r2SCAN predicts that cubic strontium indium oxide (SrIn2O4) (Fd-3m) (T/K = 300) has a frequency at which the normalised accumulated lattice thermal conductivity reaches 50% of 47 cm-1 and a frequency at which the normalised accumulated lattice thermal conductivity reaches 90% of 155 cm-1.
r2SCAN+rVV10 gives hexagonal BaBiLi (P63/mmc) (T/K = 600) a frequency at which the normalised accumulated lattice thermal conductivity reaches 50% of 44 cm-1 and a frequency at which the normalised accumulated lattice thermal conductivity reaches 90% of 68 cm-1.